First-principles data

1. MoV₄Zr [F4̄3m, cubic]: HSE06 (remark: without LO-TO splitting) highest-frequency Γ mode without LO–TO splitting 316 1/cm
2. BaBe₂P₂ [P3̄m1, trigonal]: PBEsol (remark: without LO-TO splitting) highest-frequency Γ mode without LO–TO splitting 510 1/cm